According to r2SCAN, oxygen-site selenium (Se_O) in c-In2O3 (net spin 0 μB at charge +6 and 1 μB at charge +5) (remark: it has rearranged away from the named sites; one charge is never the lowest (negative U); an unsure charge correction; one vibration describes it poorly; the host also self-traps holes; from an extrapolated curve; such barriers missed their lab check, and real ones can be far lower) has a Marcus hole-capture barrier, q = +5 of 0.45 eV.
At the B2GP-PLYP-D3(BJ)//ωB97X-D3(BJ) level, gaseous Mo(CO)3 (name: tricarbonylmolybdenum) (remark: this method's mean absolute error is over its lab check's limit) shows an adiabatic electron affinity of 1.33 eV.
According to harmonic transition-state theory on r2SCAN+rVV10//rev-vdW-DF2, H transfer to the surface (SiH4* → SiH3* + H*) on the Si-terminated (112) slab of tetragonal WSi2 with a preadsorbed W layer of 18.5 atoms nm⁻² (1.24 nm² cell) (remark: the same calculation in rev-vdW-DF2 missed its lab check on clean surfaces' barriers; an adsorbed state may be short-lived; the surface itself rearranges; the layer rearranges into a higher form than its reference, and a lower one may exist; the layer is metastable; only an estimate, as no saddle converged) has a log10 of the reverse rate constant in s⁻¹ at 300 °C, per site at unit coverages of -1.2.
At the DD-PBE0 on HSE06 geometries level, the tungsten–vacancy complex (W_Hf–Va_Hf) in baddeleyite-type HfO2 (charge -3, spin 1/2, about C1 symmetry, nucleus: Hf with 7 O at 2.04 to 2.23 Å, 3.44 Å from the atom with the most spin) (remark: hardly checked against measurements for such a metal; the isotropic part lacks core polarization) shows a ¹⁷⁷Hf Fermi contact hyperfine interaction of 13.8 MHz and an axial part (A∥ − A_iso)/2 of the ¹⁷⁷Hf hyperfine tensor of 0.42 MHz.